First-principles data

r²SCAN+U+rVV10 predicts that MnP2F12 in P-1, #2 has a mean net atomic charge of Mn from Bader analysis of 1.72 e, a mean net atomic charge of P from Bader analysis of 3.99 e and a mean net atomic charge of F from Bader analysis of -0.81 e.
r2SCAN gives AuAg2IrBa8 in P2/m, #10 a shortest Ba–Ir distance of 3.05 Å, a shortest Ba–Au distance of 3.27 Å and a shortest Ba–Ag distance of 3.34 Å.
r2SCAN gives Ag2HF3 in P-1 a distance to the convex hull of 38 meV per atom, a cohesive energy of 3.10 eV atom⁻¹ and a D_calc of 6.02 g/cm³.
r2SCAN predicts that V2NpKO8 in C2/m, #12 has an enthalpy of formation of -2.74 eV atom⁻¹.
r²SCAN+rVV10 predicts that TaInTl2Cl8 in P2/m, #10 has an electron effective mass of 0.93 mₑ.
r2SCAN predicts that Sn3Sc7C2 in Cmmm, #65 has a C55 of 71.9 GPa and a C66 of 64.3 GPa.
r2SCAN predicts that ErZnGa in P63/mmc has an unscreened Drude plasma frequency ħω_p of 4.14 eV, a minimum unscreened ħω_p over polarizations of 2.84 eV, a ħω of the lowest plasmon of 14.13 eV, a plasmonic FOM (−Re ε/Im ε) at 633 nm of 0.46, a solar absorptance αs (opaque) of 42 % and a T_vis of a 10 nm film of 38 %.
r2SCAN gives Al7Cu16Er6 in Fm-3m, #225 an unscreened Drude plasma frequency ħω_p of 2.38 eV, a ħω of the lowest plasmon of 14.85 eV, a plasmonic FOM (−Re ε/Im ε) at 633 nm of 0.61, a solar absorptance αs (opaque) of 35 %, a T_vis of a 10 nm film of 32 % and an interband ε2 averaged over 800–2500 nm of 59.